Relaxed structures from a DFT study of interstitial Mg in InAlP2 (P-4m2)

They can include metastable forms and reference structures, such as a clean host or a free molecule. Learned potentials proposed many of the starting structures, and made any amorphous part.

A periodic cell (Al12In12MgP24), relaxed in HSE06:
49
Lattice="-4.0164 -8.0328 -5.6938 4.0164 -8.0328 5.6938 -8.0328 4.0164 5.6938" pbc="T T T"
Al -6.066 -6.06 -2.86
P -1.829 -8.041 -1.721
P -2.034 -12.06 -1.579
P -6.088 -8.065 -1.576
P -6.061 -4.037 -1.586
P -2.094 -4.018 -1.607
In -3.767 -8.059 -0.227
In -8.073 -4.055 -0.053
In -0.103 -4.022 -0.051
In -0.044 -12.05 -0.006
In -4.066 -4.032 -0.027
In -6.194 -8.036 1.187
P -8.093 -2.025 1.436
P -0.05 -14.069 1.518
P -4.022 -10.044 1.513
P -0.037 -10.037 1.522
P -4.017 -6.063 1.5
P -8.073 -6.044 1.489
P -0.036 -6.011 1.52
P -4.057 -2.023 1.511
P -0.043 -2.03 1.514
Al -6.105 -1.996 2.742
Al -2.033 -10.054 2.827
Al 1.97 -10.032 2.81
Al -10.056 -6.071 2.766
Al -2.027 -6.014 2.826
Al 1.963 -6.046 2.828
Al -10.063 -1.98 2.755
Al -2.046 -2.019 2.82
Al -6.074 -10.139 2.919
Al -6.056 -5.925 2.915
P -6.266 -0.004 3.96
P -6.082 -12.146 4.141
P -2.041 -8.031 4.103
P 1.955 -8.043 4.129
P -2.014 -4.014 4.131
P -6.017 -3.919 4.13
P -6.056 -8.026 4.17
Mg -4.423 -0.011 5.458
In 3.956 -8.052 5.679
In -4.029 -8.008 5.665
In -0.047 -8.048 5.67
In -7.991 -4.005 5.695
In -4.015 -3.962 5.668
In -0.005 -4.035 5.678
P -4.086 -5.983 7.165
P -0.038 -6.044 7.213
P -4.09 -1.976 7.215
Al -2.091 -6.037 8.446

A periodic cell (Al12In12MgP24, charge +2), relaxed in DD-RSH-CAM:
49
Lattice="-4.0164 -8.0328 -5.6938 4.0164 -8.0328 5.6938 -8.0328 4.0164 5.6938" pbc="T T T"
Mg -4.016 -8.049 -2.868
Al -6.106 -5.97 -2.865
P -2.025 -12.097 -1.57
P -6.028 -4.017 -1.558
P -2.027 -4.006 -1.571
P -6.068 -8.053 -1.543
P -1.959 -8.047 -1.539
In -8.033 -4.019 -0.01
In -4.025 -4.039 -0.016
In -4.014 -8.049 0.133
P -0.005 -14.033 1.5
P -0.011 -10.085 1.548
P -8 -6.021 1.536
P -0.007 -6.013 1.546
P 0.003 -2.068 1.501
P -8.012 -2.015 1.524
P -4.038 -2.029 1.518
P -4.014 -10.094 1.561
P -4.014 -6.006 1.567
Al -6.025 -10.057 2.831
Al -2.011 -10.052 2.848
Al -9.967 -6.11 2.833
Al -2.007 -6.048 2.848
Al -2.083 -2.102 2.826
Al -9.969 -1.953 2.823
Al -6.022 -2.031 2.831
Al -6.014 -6.043 2.856
P -5.985 -12.07 4.097
P -5.991 -8.058 4.117
P -2.002 -8.05 4.119
P 1.961 -8.052 4.088
P -2.015 -4.052 4.135
P -6.033 -4.03 4.122
P -5.991 -0.012 4.101
In -8.016 -7.977 5.599
In -8.018 -0.089 5.595
In -0.009 -8.053 5.674
In -3.994 -8.037 5.676
In -4.025 -4.051 5.676
In -0.011 -4.028 5.673
In -7.947 -4.033 5.757
In -4.086 -0.026 5.751
P -4.016 -6.045 7.227
P -0.021 -6.04 7.204
P -4.008 -2.053 7.231
Al -6.016 -6.04 8.5
Al -2.012 -6.039 8.505
Al -6.017 -2.032 8.505
In -4.022 -4.035 11.212

A periodic cell (Al12In12MgP24, charge +1, net moment 1 μB), relaxed in DD-RSH-CAM:
49
Lattice="-4.0164 -8.0328 -5.6938 4.0164 -8.0328 5.6938 -8.0328 4.0164 5.6938" pbc="T T T"
Al -5.968 -6.095 -2.878
Al -2.002 -10.185 -2.69
Al -1.984 -5.892 -2.697
P -5.778 -4.031 -1.695
P -2.01 -8.037 -1.574
P -2.029 -12.179 -1.489
P -6.016 -8.036 -1.516
P -1.957 -3.888 -1.508
In -7.72 -4.025 -0.195
In -8.036 -8.041 0.023
In -4.009 -8.044 0.024
In -3.934 -4.003 0.061
Mg -10.035 -4.021 1.329
P 0.077 -14.14 1.532
P -0.015 -10.048 1.485
P -8.083 -5.975 1.545
P -0.043 -6.007 1.518
P -8.066 -2.067 1.542
P -4.026 -10.057 1.577
P -4.028 -6.031 1.559
P -4.01 -1.996 1.583
P 0.05 -1.941 1.566
Al -1.987 -10.007 2.804
Al -6.045 -6.006 2.844
Al -6.028 -10.047 2.889
Al -2.025 -6.021 2.856
Al -6.033 -2.025 2.853
Al -1.99 -1.989 2.87
P 1.762 -8.029 4.029
P -6.039 -8.018 4.126
P -2.062 -8.035 4.141
P -6.012 -4.016 4.137
P -2 -4.009 4.132
P -6.005 -0.017 4.14
P -6.016 -12.057 4.249
In 3.729 -8.061 5.484
In -8.011 -8.079 5.698
In -4.059 -8.033 5.709
In -0.117 -8.022 5.748
In -8.018 -3.998 5.666
In -4.003 -4.013 5.689
In -0.038 -4.033 5.731
In -7.965 0.043 5.719
P -4.001 -6.014 7.256
P 0.006 -6.019 7.295
P -4.01 -2.023 7.266
Al -6.051 -6.01 8.468
Al -6.067 -2.013 8.474
Al -2.006 -6.028 8.587

A periodic cell (Al12In12MgP24), relaxed in DD-RSH-CAM:
49
Lattice="-4.0164 -8.0328 -5.6938 4.0164 -8.0328 5.6938 -8.0328 4.0164 5.6938" pbc="T T T"
Al -6.067 -6.062 -2.857
P -1.819 -8.042 -1.732
P -2.033 -12.06 -1.585
P -6.096 -8.066 -1.575
P -6.06 -4.038 -1.591
P -2.095 -4.018 -1.612
In -3.762 -8.059 -0.236
In -8.072 -4.059 -0.053
In -0.043 -12.051 -0.007
In -4.066 -4.034 -0.025
In -0.104 -4.021 -0.049
In -6.193 -8.036 1.187
P -8.093 -2.026 1.44
P -0.051 -14.069 1.526
P -4.026 -10.038 1.518
P -0.038 -10.039 1.529
P -8.071 -6.053 1.491
P -4.021 -6.07 1.505
P -0.037 -6.009 1.527
P -4.057 -2.022 1.518
P -0.045 -2.03 1.521
Al -6.105 -1.994 2.742
Al -2.035 -10.054 2.827
Al 1.97 -10.031 2.81
Al -10.055 -6.073 2.764
Al -2.029 -6.013 2.825
Al 1.964 -6.045 2.827
Al -10.062 -1.979 2.755
Al -2.047 -2.018 2.823
Al -6.076 -10.144 2.923
Al -6.057 -5.92 2.918
P -6.263 -0.004 3.959
P -6.083 -12.151 4.137
P -2.041 -8.031 4.095
P 1.956 -8.042 4.123
P -2.012 -4.014 4.126
P -6.016 -3.914 4.125
P -6.056 -8.026 4.16
Mg -4.425 -0.011 5.457
In 3.955 -8.052 5.68
In -4.028 -8.006 5.663
In -0.047 -8.049 5.669
In -7.989 -4.005 5.697
In -4.013 -3.957 5.669
In -0.005 -4.033 5.679
P -4.087 -5.982 7.169
P -0.038 -6.045 7.219
P -4.088 -1.966 7.217
Al -2.091 -6.04 8.445
